orthorhombic HfO2 (space group No. 29), O_i–Zr_Hf pair, charge -1, spin 1/2, about C1 symmetry, nucleus: Hf with 8 O at 2.02 to 2.88 Å, 2.88 Å from the atom with the most spin | HSE06 (remark: this charge is never the stable one; the electron may be partly the host's own) | net spin within the atom's Voronoi cell: -0.008 electrons | d-projected spin magnetization within the atom's PAW sphere: -0.008 electrons
4H-SiC, Pt_i, 4H polytype, charge +1, spin 1/2, about C1 symmetry, nucleus: C with 4 Si at 1.85 to 1.91 Å, 2.68 Å from the atom with the most spin | r2SCAN on HSE06 geometries | net spin within the atom's Voronoi cell: 0.018 electrons